First-principles data

RuO₂ in P4₂/mnm, cleavage along the (001) plane, rutile-type structure, cut between atomic planes 1.55 Å apart, with Ru and O outermost on both sides by r2SCAN (remark: alternating moments, which are left out, would lower it) -> traction at a rigid opening displacement of 0.15 Å 31.6 GPa, traction at a rigid opening displacement of 0.3 Å 44.5 GPa, traction at a rigid opening displacement of 0.41 Å 46.7 GPa, traction at a rigid opening displacement of 0.45 Å 46.5 GPa, traction at a rigid opening displacement of 0.6 Å 42.9 GPa, traction at a rigid opening displacement of 0.8 Å 34.8 GPa
amorphous indium zinc oxide with an atomic In:Zn ratio of 1:5, Zn atom (neighbours O at 1.98, 1.98 and 2.00 Å; H at 1.69 Å; nearest metal Zn at 2.92 Å; 1.69 Å from the defect) at an O vacancy holding two H (charge +2; as one H on metal and a hydroxyl; the missing O was bonded to 2 In and 2 Zn; nearest metals Zn at 1.9 Å, Zn at 1.9 Å, In at 2.6 Å, In at 2.9 Å and Zn at 3.3 Å) by r2SCAN (remark: not checked against measurements; a learned potential made the glass; without the cell's charged background, about 0.2 eV higher per unit of positive charge; with the core hole its sign may differ) -> initial-state contribution to the Zn 1s binding energy shift from the average over Zn atoms in the defect-free film 0.40 eV, initial-state Zn 1s core-level binding energy shift relative to the same atom in the defect-free structure 0.57 eV
the reaction SiF2I* → SiF2* + I* on Si-terminated HfSi(210) (axes b < c < a) by harmonic transition-state theory on r²SCAN+rVV10//rev-vdW-DF2 (remark: the same calculation in rev-vdW-DF2 missed its lab check on barriers) -> decadic logarithm of the forward rate coefficient in s⁻¹ at 200 °C 11.5, decadic logarithm of the forward rate coefficient in s⁻¹ at 300 °C 11.7, decadic logarithm of the forward rate coefficient in s⁻¹ at 400 °C 11.8, log10 of the reverse rate coefficient in s⁻¹ per surface site at 300 °C, for unit coverages of the reacting species 11.9
tetragonal SrTiO3 in I4/mcm, Os on Ti's site, charge 0, spin 1, about C1 symmetry, nucleus: O with 1 Ti at 1.93 Å, 1 Os at 1.99 Å and 3 Sr at 2.67 to 2.81 Å, 1.99 Å from the atom with the most spin by HSE06 (remark: some of the distortion may be the host's own) -> principal component of A(¹⁷O) with the smallest absolute value 2.11 MHz, principal component of A(¹⁷O) with the second-largest magnitude 4.13 MHz, ¹⁷O principal hyperfine coupling constant (largest in magnitude) -7.67 MHz, core correction A_1c to the ¹⁷O Fermi-contact hyperfine coupling 2.70 MHz